Computed values

HSE06 ΔSCF on r2SCAN+rVV10 geometries run on hydroxylated monoclinic HfO₂(-111) surface (2.3 terminal OH/nm², 2.3 bridging OH/nm²), surface O atom (bonded to 2 Hf, and to Hf of the adsorbate; 0.7 Å below the adsorbate-free surface's top heavy atom) beside the adsorbed product of the step O-H* + O-Hf(NMe2)3* → (O)2Hf(NMe2)2* + HNMe2 (earlier: Hf(NMe2)4 binds at O-H and loses NMe2 as HNMe2), coverage 0.76 per nm² (remark: its lab check passed, but had no case like this; the product may have lower forms) finished: oxygen 1s ionisation energy referred to the adsorbate-free surface's vacuum level after calibration against a single measured line = 534.79 eV, oxygen 1s core-electron binding energy shift (ΔCEBE) from the same level in the substrate = -0.40 eV
PBEsol ΔSCF on r2SCAN+rVV10 geometries run on α-cristobalite SiO2(101) with 4.9 single silanols per nm², O atom (in C3H8AlO2; bonded to H and Al) of the adsorbed product of the step O-AlMe(OiPr)* + H2O → O-Al(OH)(OiPr)* + CH4 (earlier: AlMe2(OiPr) monomer binds at O-H and loses Me as CH4), coverage 0.61 per nm² (remark: its lab check passed, but had no case like this; the product may have lower forms) finished: oxygen 1s ionisation energy referred to the adsorbate-free surface's vacuum level after calibration against a single measured line = 537.30 eV, oxygen 1s core-electron binding energy shift (ΔCEBE) from the same level in the substrate = -0.64 eV
PBEsol ΔSCF on r2SCAN+rVV10 geometries run on bare α-Al2O3(0001), surface O atom (bonded to 2 Al, and to Mo of the adsorbate; 0.1 Å below the adsorbate-free surface's top heavy atom) beside the adsorbed product of the step MoF6 → MoF5* + F*, coverage 0.73 per nm² (remark: its lab check passed, but had no case like this; the product may have lower forms; less sure, as electrons probably drifted into a level that the hole pulls down) finished: oxygen 1s ionisation energy referred to the adsorbate-free surface's vacuum level after calibration against a single measured line = 536.43 eV, oxygen 1s core-electron binding energy shift (ΔCEBE) from the same level in the substrate = 0.97 eV
r2SCAN ΔSCF on r2SCAN+rVV10 geometries run on (001)-oriented monoclinic ZrO₂ after surface hydroxylation (7.5 × 10¹⁴ OH/cm² in bridging sites), surface O atom (bonded to H and 2 Zr, and to Mo of the adsorbate; 0.1 Å above the adsorbate-free surface's top heavy atom) beside the adsorbed product of the step O-H* + MoO2Cl2 → O-MoO2Cl* + HCl, coverage 0.93 per nm² (remark: its lab check passed, but had no case like this; the product may have lower forms) finished: oxygen 1s ionisation energy referred to the adsorbate-free surface's vacuum level after calibration against a single measured line = 537.08 eV, oxygen 1s core-electron binding energy shift (ΔCEBE) from the same level in the substrate = 2.06 eV, initial-state contribution to the substrate-referenced oxygen 1s binding-energy shift = 1.02 eV, final-state component of the O 1s CLS (referenced to the substrate line) = 1.04 eV
HSE06 ΔSCF on r2SCAN+rVV10 geometries run on silicon (100) surface (2×1) whose dimers each carry one hydrogen atom and one NH₂ group, with all the groups on the same side of the row, O atom (in C5H8O2; bonded to H and C; accepting an H bond from N, donating an H bond to O) of reacted acetylacetone (enol) (inserted into a surface Si-Si bond), coverage 0.85 per nm² (remark: other products may be lower) finished: oxygen 1s ionisation energy referred to the adsorbate-free surface's vacuum level after calibration against a single measured line = 537.16 eV